clean Si(100)-p(2×2) surface with asymmetric dimers, surface Si atom (bonded to 3 Si, and to O of the adsorbate; 0.4 Å below the adsorbate-free surface's top heavy atom) beside intact adsorbed W(CO)6, coverage 0.85 per nm² by HSE06 ΔSCF on r2SCAN+rVV10 geometries (remark: its lab check passed, but had no case like this; at best metastable, as a reacted form is lower) => Si 2p3/2 core-electron binding energy (CEBE) from the adsorbate-free substrate's vacuum level on a scale anchored to one measured line 105.41 eV, binding energy offset of the silicon 2p3/2 photoemission peak from the substrate's own peak 1.12 eV
dried a-SiO2 with strained, exposed Si atoms and 1.4 free OH groups per nm², surface Si atom (bonded to 4 O, and to O of the adsorbate; 1.5 Å below the adsorbate-free surface's top heavy atom) beside intact adsorbed acetylacetone (enol), coverage 0.69 per nm² by r2SCAN ΔSCF on r2SCAN+rVV10 geometries (remark: its lab check passed, but had no case like this; one small patch, and a learned potential made the glass; the surface is metastable, as it has a lower form; at best metastable, as a reacted form is lower) => Si 2p3/2 core-electron binding energy (CEBE) from the adsorbate-free substrate's vacuum level on a scale anchored to one measured line 109.35 eV, binding energy offset of the silicon 2p3/2 photoemission peak from the substrate's own peak 0.53 eV, initial-state part of BE(Si 2p3/2) − BE(substrate Si 2p3/2) 0.79 eV, final-state contribution to the Si 2p3/2 core-level shift relative to the substrate peak -0.26 eV